crystal & space group & system & theory & remark & log10 of the vacancy concentration per host atom required to trap 50% of the B at 100 °C & log10 of the vacancy concentration per host atom required to trap 50% of the B at 400 °C & log10 of the vacancy concentration per host atom required to trap 50% of the B at 800 °C \\
\hline
Ru2Al3 & I4/mmm & B trapped at a vacancy of Al, the lowest of the inequivalent Al sites & r2SCAN meta-GGA & not checked against measurements & -40.5 & -22.8 & -14.6 \\